With hybrid DFT (HSE06), we obtain for F_O in amorphous In-Ga oxide (In:Ga = 3:1) (at an O site originally bonded to Ga at 1.84 Å, Ga at 1.98 Å, In at 2.24 Å, In at 2.43 Å) (remark: a learned potential made the glass; not checked against measurements; one site in one model) a transition level below conduction band (+1/-1) of -1.39 eV.

Calculations on an O atom (bonded to 2 In and 1 Ga; 2.73 Å from the defect) at interstitial H (charge +1; as a hydroxyl; nearest metals Ga at 2.4 Å, Zn at 2.6 Å, Ga at 3.2 Å, In at 3.2 Å and Ga at 3.4 Å) in amorphous InGaZnO4 of low density (4.75 g/cm³) with LAK on r2SCAN geometries (remark: such values missed their lab check; a learned potential made the glass; includes a lasting rearrangement of the glass) yield a quadrupole coupling C_Q of ¹⁷O of 4.84 MHz.